Calculated properties

| Formula | Symmetry | Case | Functional | Remark | Result |
|---|---|---|---|---|---|
| WMo<sub>2</sub>Si<sub>6</sub> | #21 | - | rSCAN | - | theoretical E<sub>g</sub> 0.00 eV |
| TiPt<sub>3</sub>SSe<sub>7</sub> | #156 | -1.2% biaxial strain in the (11-20) plane | PBE+D3(BJ) | - | net magnetization 0.01 Bohr magnetons per atom |
| AgAl<sub>5</sub>Cu | #187 | - | SevenNet-0 (machine-learned potential) | - | elastic constant C<sub>44</sub> 21.76 GPa; ν<sub>H</sub> 0.389; polycrystalline longitudinal sound velocity 5.058 km s⁻¹; polycrystalline transverse sound velocity 2.158 km s⁻¹; Debye temperature Θ<sub>D</sub> from the average sound velocity 288.4 K |
| ScBN<sub>2</sub> | #160 | - | WC | - | average volume per atom 9.8 Å^3/atom |
| HfTa<sub>4</sub>C<sub>2</sub>N<sub>3</sub> | #160 | at 8 GPa | TPSS | - | average volume per atom 10.9 Å^3/atom |
| Ge<sub>3</sub>Sb<sub>4</sub> | #220 | - | PBE+D2 | doubtful: it includes the strain energy of another functional's geometry | ΔE<sub>f</sub> 0.23 eV atom⁻¹ |
| ZrPdPb2 | P4/nmm | - | vdW-DF-cx | - | DOS within ~0.2 eV of E<sub>F</sub> 0.479 states/eV per atom |
| Li2IrO3 | C2/m | +3% uniaxial strain along [001], other dimensions held | SevenNet-0 (machine-learned potential) | - | ΔE vs. the undeformed cell 2.030 meV atom⁻¹; uniaxial stress (+ tensile, − compressive) 1.610 GPa |
| tetragonal SnO | - | - | PBE+D3(BJ) | without LO-TO splitting | top zone-centre optical mode 451 cm⁻¹ |
| AlB<sub>5</sub>As<sub>6</sub> | #38 | - | GFN1-xTB (tight binding) | doubtful: it relaxed to a cell whose proportions differ from the given one's by over 8% | average volume per atom 17.4 Å^3/atom |
| Ge7S3Se4 | R3m | R3m order with 43% unlike pairs | MACE-MPA-0 (machine-learned potential) | - | configurational energy relative to the ordered R3m structure containing 29% unlike pairs -0.055 meV atom⁻¹ |
| Co<sub>3</sub>NiGe<sub>4</sub> | #146 | -0.8% biaxial strain in the (0001) plane | r²SCAN | doubtful: the k-mesh, or the interpolation on it, may be too coarse | DOS within ~0.2 eV of E<sub>F</sub> 0.417 states/eV per atom |
| WSSe | - | 2D form | rSCAN | doubtful | electron affinity (EA) 4.27 eV |
| VSe<sub>2</sub> | - | 2D form, -1% biaxial strain in its plane | SevenNet-0 (machine-learned potential) | without LO-TO splitting | top zone-centre optical mode 276 cm⁻¹ |
| Ba2MnSnO6 | P-3m1 | +0.5% uniaxial strain along [0001] | GGA-PBE | - | net magnetization 0.30 Bohr magnetons per atom |
| B<sub>4</sub>N<sub>3</sub>P | #187 | - | GFN1-xTB (tight binding) | doubtful: it relaxed to a cell whose proportions differ from the given one's by over 8% | modulus of rigidity (Hill average) 46.02 GPa; E<sub>VRH</sub> 122.3 GPa; elastic constant C<sub>11</sub> 604.0 GPa; elastic constant C<sub>12</sub> 339.0 GPa; elastic constant C<sub>13</sub> 9.30 GPa; elastic constant C<sub>33</sub> 22.47 GPa |
| NbCr2RuCN | Pm | - | GGA-PBE | - | minimum distance from Cr to its nearest neighbors 1.824 angstrom; maximum distance from Cr to its first-shell neighbors 1.985 angstrom |
| Sr3ZrRuO7 | I4mm | at 4 GPa | r²SCAN | - | net magnetization 0.17 Bohr magnetons per atom |
| Pb2TeS | P4/mmm | - | GGA-PBE | - | average volume per atom 31.8 Å^3/atom |
| Pb<sub>3</sub>SSe<sub>2</sub> | #164 | - | GGA-PBE | - | theoretical direct gap E<sub>g</sub>,dir 0.310 eV |
| TiSe<sub>2</sub> | #137 | at 8 GPa | LDA | without LO-TO splitting | top zone-centre optical mode 277 cm⁻¹ |
| AlGaAs2 | P4/mmm | - | WC | - | average volume per atom 18.5 Å^3/atom |
| CsSr<sub>2</sub>AsI<sub>2</sub> | #187 | - | GGA-PBE | - | average volume per atom 42.6 Å^3/atom |
| LaSO | Cmce | +1.5% uniaxial strain along [100] | r²SCAN | doubtful | directionally averaged hole effective mass (harmonic mean) 0.866 m_0 |